Calculated properties

tetragonal NbMo3 [P4/mmm], Sn_Nb, 1 in 8 by DFT-PBEsol -> density of states within about 0.4 eV of the Fermi level 0.621 states/eV per atom
cubic Rh2CoAl(110) [Fm-3m], 6.3 Å film by PBEsol+DMFT -> largest lasting moment of a d shell in the paramagnet 1.882 μB, largest instantaneous moment of a d shell 2.054 μB
monoclinic Sn3Ge5Se5Te3 [Cm], As_Se (site 1 of 4), 1 in 10 by TM (remark: doubtful: it includes the strain energy of another functional's geometry) -> substitution energy 1.25 eV
tetragonal MgC2 [P42/mnm], Rh_Mg, 1 in 16 by DFT-r2SCAN -> net spin moment of the cell 1 μB, largest spin moment on one atom 0.644 μB
monoclinic W3SnS4Se4 [Pm], Cl_S (site 1 of 4), 1 in 8 by HSE06+D3(BJ) -> density of states within about 0.4 eV of the Fermi level 0.150 states/eV per atom
Nb2Se3, sheet by OFR2 -> density of states within about 0.4 eV of the Fermi level 0.408 states/eV per atom
orthorhombic Hf2Nb2CN2(010) [Imm2], 6.7 Å film by DFT-r2SCAN -> mean distance to the nearest neighbour 2.157 Å, distance between the film's outermost nuclei 4.796 Å, shortest distance between two atoms 2.062 Å
rhombohedral BaZnCr2O8 [R-3], V_Cr^{0}, 36-atom cell by DFT-HSE06 -> mean outward shift of the defect site's first shell of neighbours -0.326 Å, largest shift of a host atom 0.491 Å
tetragonal TiV2Sn [P42/mmc] by DFT-PBEsol (remark: doubtful: the cell is unstable against strain in DFT) -> elastic constant C11 230.2 GPa, elastic constant C12 86.92 GPa, elastic constant C13 121.2 GPa, elastic constant C33 240.8 GPa, elastic constant C44 -37.89 GPa
hexagonal Mn3Ga(10-10) [P63/mmc], 13.2 Å film by DFT-PBEsol (remark: not the ground state; doubtful) -> work function 4.68 eV
Cd4Sn5GeO16 [P-1], neutral O vacancy (site 7 of 8), 26-atom cell, from the pure elements by SevenNet-l3i5 (machine-learned potential) -> formation energy 4.04 eV
tetragonal KTlTe2 [I4/mcm], As_Te, 1 in 16 by r²SCAN+D4 -> substitution energy 1.58 eV
Ag2SnSe2Te [Cm], Bi substituting for Te, 1 in 6 by DFT-HSE06 (remark: doubtful: it includes the strain energy of another functional's geometry) -> substitution energy 1.24 eV
monoclinic Sn4SeSTe2 [Pm] by PET-MAD-S 1.6 (machine-learned potential) -> bulk modulus 22 GPa
hexagonal LaAuGe [P-6m2] by PBEsol+D3(BJ) (remark: doubtful: it includes the strain energy of another functional's geometry) -> formation energy -0.85 eV per atom
trigonal HgGeS(11-20) [P3m1], 10.7 Å film by DFT-PBEsol -> ionization potential 5.28 eV